DFT results

Compound, Symmetry, System, Functional, Volume [Å³/atom]
ordered In0.6Ga0.4As, R3m, +3% biaxial strain parallel to (0001), N12, 27.0
Zn3BeTeS3, Cm, -, r2SCAN, 20.1
PbCdSTe, Pmm2, -, PET-OMAD-S (machine-learned potential), 29.2
AuSbSn, F-43m, -, r2SCAN, 26.1